First-principles data

| crystal | symmetry | system | functional | remark | result |
|---|---|---|---|---|---|
| SrAuBiSe3 (strontium gold bismuth selenide) | No. 11 | neutral strontium-on-bismuth antisite defect, 24-atom cell | DFT-HSE06 | - | computed energy gap between occupied and unoccupied states 0.000 eV |
| BaSb (barium antimonide) | No. 189 | neutral vacant antimony site (site 2 of 2), 36-atom cell | DFT-PBEsol | - | computed energy gap between occupied and unoccupied states 0.000 eV |
| SnGe11 (tin germanide) | No. 115 | neutral vacant germanium site (site 4 of 6), 24-atom cell | DFT-r2SCAN | - | computed energy gap between occupied and unoccupied states 0.000 eV |
| Ga3AlAs3Sb | R3m | Se substituting for As (site 2 of 3), 1 in 12 | DFT-r2SCAN | - | computed energy gap between occupied and unoccupied states 0.000 eV |
| AuInCr4S8 (gold indium chromium sulfide) | No. 216 | neutral vacant sulfur site (next to 3 Cr and 1 In), 28-atom cell | AM05 | - | computed energy gap between occupied and unoccupied states 0.000 eV |
| H2MnAsO5 | No. 15 | neutral lithium interstitial, 36-atom cell | CAM-B3LYP | not the ground state | computed energy gap between occupied and unoccupied states 3.426 eV; total spin moment per cell 17 μ_B; maximum spin magnetic moment on a single atom 4.209 μ_B |
| stannite-type HgCu2GeS4 | - | manganese on the copper site, 1 in 8 | DFT-PBEsol | doubtful: the moment doesn't fit the electron count, so bands are partly filled on this k-mesh | computed energy gap between occupied and unoccupied states 0.000 eV |
| rocksalt PbTe | No. 225 | platinum on the lead site, 1 in 16 | PBEsol+U | - | computed energy gap between occupied and unoccupied states 0.000 eV |
| rhombohedral BiBaO3 | - | sodium on the bismuth site (site 2 of 2), 1 in 8 | DFT-r2SCAN | doubtful: the cell's symmetry or starting geometry may have kept it from a lower structure | computed energy gap between occupied and unoccupied states 0.000 eV |
| Ti3HfSi2C6 | No. 156 | tantalum on the hafnium site, 1 in 4 | DD-RSH-CAM | - | computed energy gap between occupied and unoccupied states 0.000 eV; total spin moment per cell 1 μ_B; maximum spin magnetic moment on a single atom 0.084 μ_B |
| MgV2O6 (magnesium vanadium oxide) | No. 12 | scandium on the vanadium site, 1 in 6 | DD-r²SCANH | - | computed energy gap between occupied and unoccupied states 3.793 eV |
| Al6PAs5 | C222 | Sn substituting for As (site 1 of 3), 1 in 10 | DFT-HSE06 | - | computed energy gap between occupied and unoccupied states 0.000 eV; maximum spin magnetic moment on a single atom 0.283 μ_B |